Computed values

Crystal	Symmetry	Method	Result
O5PRe	C2/c	r2SCAN meta-GGA	C11 291 GPa; C12 72.9 GPa; C13 32.5 GPa; C22 92.7 GPa; C23 30.2 GPa; C33 114 GPa
K4NaZn3F12	Im-3m	r2SCAN meta-GGA	ε2 at 0.5 eV excluding the intraband (Drude) term 1.1; ε2 at 0.75 eV excluding the intraband (Drude) term 0.23; ε2 at 1 eV excluding the intraband (Drude) term 0.08; ε2 at 1.25 eV excluding the intraband (Drude) term 0.28; ε2 at 1.5 eV excluding the intraband (Drude) term 0.75; ε2 at 2 eV excluding the intraband (Drude) term 0.15
Cs3PaSn2Te6	C2/m	r2SCAN+rVV10	calculated energy gap 0.94 eV
AgCu2Mg2Sc5	P4/mbm	r2SCAN meta-GGA	PDOS(EF) of scandium 3d orbitals per eV per atom of Sc 1.30; PDOS(EF) of copper 3d orbitals per eV per atom of Cu 0.074; PDOS(EF) of silver 4d orbitals per eV per atom of Ag 0.053